Crystal	System	Theory	Remark	Charge state at the electrode's Fermi level [e]	Number of Bader electrons that the electrode gains from the defect	Shortest distance across the vacancy, Hf-Hf [Å]
oxygen vacancy in TiN(001)/m-HfO2(010)/TiN(001) stack with 3.7 extra O atoms per nm²	3-fold Hf-coordinated site in m-HfO2, 4.7 Å from the electrode's outermost plane at interface 2, 9.4×10¹³ cm⁻²	HSE06	one site in one model; only metastable here; another charge is nearly as low	1	0.55	3.55